{"compound": "monoclinic Zn6S2SeTe3", "space_group": "Cm, #8", "method": "SevenNet-0 (machine-learned potential)", "cell volume per atom [Å3/atom]": 25.3}